Computed values

Within BEEF-vdW against the same mixture relaxed again, Mo2CoAs3 [P63/mmc] (compare: mixture) is found to have an energy in BEEF-vdW above the mixture of its competing phases of 40 meV per atom. TiMo4Ga2 [Pmm2] (compare: mixture) was studied in BEEF-vdW against the same mixture relaxed again, where its energy in BEEF-vdW above the mixture of its competing phases equals 5 meV per atom. Within BEEF-vdW against the same mixture relaxed again, kotulskite (palladium monotelluride) [P63/mmc] (compare: mixture) is found to have an energy in BEEF-vdW above the mixture of its competing phases of 9 meV per atom. Within BEEF-vdW against the same mixture relaxed again, ordered NiTe0.5S0.5 [C2/m] (compare: mixture) is found to have an energy in BEEF-vdW above the mixture of its competing phases of -10 meV per atom. Within BEEF-vdW against the same mixture relaxed again, FeCoAl3 [I4mm] (compare: mixture) is found to have an energy in BEEF-vdW above the mixture of its competing phases of 30 meV per atom. Within BEEF-vdW against the same mixture relaxed again, CuMgAlTe3 [C2221] (compare: mixture) is found to have an energy in BEEF-vdW above the mixture of its competing phases of 17 meV per atom. PdTa2O7 [C2/c] (compare: mixture) was studied in BEEF-vdW against the same mixture relaxed again, where its energy in BEEF-vdW above the mixture of its competing phases equals 30 meV per atom. LaY2RhAl3Si2 [Amm2] (compare: mixture) was studied in BEEF-vdW against the same mixture, where its energy in BEEF-vdW above the mixture of its competing phases equals 19 meV per atom.